{"compound": "Co3AuN", "space_group": "Pm-3m", "system": "neutral Co vacancy, 35-atom cell", "method": "HISS", "net μ_spin per cell [μ_B]": 35.81, "maximum site-projected spin moment [μ_B]": 1.868}
{"compound": "CdS", "space_group": "P63mc", "system": "neutral Cd vacancy (site 1 of 2), 32-atom cell", "method": "PBEsol+D3(BJ)", "remark": "doubtful: the moment doesn't fit the electron count, so bands are partly filled on this k-mesh", "net μ_spin per cell [μ_B]": 0.577, "maximum site-projected spin moment [μ_B]": 0.105}
{"compound": "LiSc2NbO6", "space_group": "R3", "system": "Co substituting for Li, 1 in 4", "method": "DFT (PBEsol)", "net μ_spin per cell [μ_B]": 2, "maximum site-projected spin moment [μ_B]": 1.984}
{"compound": "BaCsH6Ir", "space_group": "F-43m, No. 216", "system": "neutral Cs vacancy defect, calculated in a cell of 72 atoms", "method": "HLE16", "net μ_spin per cell [μ_B]": 0.999, "maximum site-projected spin moment [μ_B]": 0.162}